DFT results

nickeline (nickel arsenide) (P6₃/mmc, No. 194), +2% biaxial strain in (0001), no Poisson relaxation / DFT (PBEsol) / average distance from each atom to its closest neighbor 2.454 Å / shortest Ni nearest-neighbour distance 2.454 Å / d_max from Ni to its first coordination shell 2.470 Å
zinc blende ZnS (F4̄3m, No. 216), +1.6% biaxial strain in (001), no Poisson relaxation / DFT (PBEsol) / average distance from each atom to its closest neighbor 2.342 Å / shortest S nearest-neighbour distance 2.342 Å / d_max from S to its first coordination shell 2.342 Å
D022 NbPd3 (I4/mmm), +1.2% shear strain between [001] and [110] / DFT (PBEsol) / average distance from each atom to its closest neighbor 2.741 Å / shortest Pd nearest-neighbour distance 2.740 Å / d_max from Pd to its first coordination shell 2.791 Å
hexagonal sodium antimonide, +2% biaxial strain in (0001), no Poisson relaxation / r2SCAN meta-GGA / average distance from each atom to its closest neighbor 3.143 Å / shortest Sb nearest-neighbour distance 3.133 Å / d_max from Sb to its first coordination shell 3.511 Å
cubic CsHgF₃ (Pm3̄m, No. 221), at the lattice parameters of CsCdF₃ / DFT (PBEsol) / average distance from each atom to its closest neighbor 2.421 Å / ⟨dNN⟩ (Hg site, 6-fold coordination) 2.236 Å
tetragonal SrCu₂P₂ (I4/mmm, No. 139), at the lattice parameters of SrCu₂As₂ / r2SCAN meta-GGA / average distance from each atom to its closest neighbor 2.600 Å / ⟨dNN⟩ (P site, 4-fold coordination) 2.420 Å
Ir (iridium), strained +1.8% in shear between [001] and [110] / DFT (PBEsol) / average distance from each atom to its closest neighbor 2.691 Å / shortest Ir nearest-neighbour distance 2.691 Å / d_max from Ir to its first coordination shell 2.726 Å
cubic TiRu₂Al (Fm3̄m, No. 225), at the lattice parameters of TiNi₂Al / DFT (PBEsol) / average distance from each atom to its closest neighbor 2.524 Å / ⟨dNN⟩ (Ru site, 8-fold coordination) 2.524 Å
AlN (aluminum nitride), -2.25% biaxial strain in (0001), no Poisson relaxation / DFT (PBEsol) / average distance from each atom to its closest neighbor 1.860 Å / shortest Al nearest-neighbour distance 1.860 Å / d_max from Al to its first coordination shell 1.882 Å
tetragonal TiGe₃ (I4/mmm, No. 139), at the lattice parameters of TiGa₃ / DFT (PBEsol) / average distance from each atom to its closest neighbor 2.648 Å / ⟨dNN⟩ (Ge site, 12-fold coordination) 2.793 Å
trigonal Cu₂RhAg (P3m1, No. 156), at the lattice parameters of Ru₂RhAg / DFT (PBEsol) / average distance from each atom to its closest neighbor 2.620 Å / ⟨dNN⟩ (Cu site, 12-fold coordination) 2.674 Å
rhombohedral TiNbC₂ (R3̄m, No. 166), at the lattice parameters of TiCrC₂ / r2SCAN meta-GGA / average distance from each atom to its closest neighbor 2.080 Å / ⟨dNN⟩ (Nb site, 6-fold coordination) 2.120 Å